Calculated properties

PET-OMat-S (machine-learned potential) gives NbMo (space group No. 221) a formation energy from the elements of -0.1 eV per atom.
PBEsol gives ordered Sr₀.₅Ca₀.₅SnO₃ (space group No. 123) a formation energy from the elements of -2.2 eV per atom.
MACE-MPA-0 (machine-learned potential) predicts that AuPSn₂O₆ (space group No. 25) has a formation energy from the elements of -1.1 eV per atom.
LDA gives BaPbZr₂O₆ (space group No. 25) a formation energy from the elements of -3.3 eV per atom.
PBEsol predicts that ThCo2 (space group P6/mmm) has a formation energy from the elements of -0.2 eV per atom.
SevenNet-0 (machine-learned potential) gives Sr₂HfRuO₆ (space group No. 123) a formation energy from the elements of -2.6 eV per atom.
SevenNet-0 (machine-learned potential) predicts that Cu₅Sn₃ (space group No. 187) has a formation energy from the elements of 0.1 eV per atom.
PBEsol predicts that HfTaNbC₃ (space group No. 156) (remark: doubtful: it includes the strain energy of another functional's geometry) has a formation energy from the elements of -0.8 eV per atom.
SevenNet-l3i5 (machine-learned potential) predicts that Zr₂CN (space group No. 69) has a formation energy from the elements of -1.3 eV per atom.
PET-OMat-S+D3(BJ) (machine-learned potential) gives ordered Sc₀.₇₅In₀.₂₅N (space group No. 11) a formation energy from the elements of -1.6 eV per atom.
AM05 gives a two-dimensional crystal of ZrSe₂ (remark: doubtful: it includes the strain energy of another functional's geometry) a formation energy from the elements of -1.3 eV per atom.
rSCAN gives ScInO₃ (space group No. 161) a formation energy from the elements of -2.9 eV per atom.
r2SCAN predicts that HfSn₂GeO₈ (space group No. 47) has a formation energy from the elements of -2.4 eV per atom.
PET-OMat-S (machine-learned potential) predicts that Hf₃Ta₅N₈ (space group No. 25) has a formation energy from the elements of -1.4 eV per atom.
PBEsol predicts that Ba₂TiSnO₆ (space group No. 225) has a formation energy from the elements of -2.8 eV per atom.
PBE+U predicts that CsFeGeO4 (space group P63) has a formation energy from the elements of -2.0 eV per atom.
PBE predicts that W₂CrO₉ (space group No. 164) (remark: doubtful: it includes the strain energy of another functional's geometry) has a formation energy from the elements of -1.9 eV per atom.
r2SCAN+rVV10 predicts that NbMoSe₄ (space group No. 8) has a formation energy from the elements of -0.9 eV per atom.
TPSS gives VHf₂NbO₈ (space group No. 35) (remark: doubtful: it includes the strain energy of another functional's geometry) a formation energy from the elements of -3.0 eV per atom.
PBE predicts that In6Sn (space group C2/m) (remark: doubtful: it includes the strain energy of another functional's geometry) has a formation energy from the elements of 0.0 eV per atom.
PET-OMat-S (machine-learned potential) predicts that AuPd₄In₃ (space group No. 187) has a formation energy from the elements of 0.0 eV per atom.
PBE predicts that ScIn₃O₆ (space group No. 146) has a formation energy from the elements of -2.0 eV per atom.
PW91 predicts that ordered In₀.₅Ga₀.₅Se₀.₅Te₀.₅ (space group No. 38) (remark: doubtful: it includes the strain energy of another functional's geometry) has a formation energy from the elements of -0.4 eV per atom.
PBEsol gives CsNdNi₄As₄ (space group No. 12) a formation energy from the elements of -0.5 eV per atom.